3R-molybdenum(IV) selenide (-1% uniaxial strain along [11-20]) was studied in HSE06+D3, where its min. optical phonon freq. at Γ (imag. as negative) equals 177.8 cm⁻¹.
KLaO2 (space group P6_3/mmc, no. 194) was studied in MACE-MPA-0 (machine-learned potential), where its elastic tensor component C44 equals 17.06 GPa, its Poisson's ratio (Voigt–Reuss–Hill average) equals 0.277, its aggregate compressional wave velocity VP equals 4.857 km/s, its polycrystalline shear wave velocity equals 2.699 km/s and its Debye temperature from elastic wave velocities equals 334.4 K.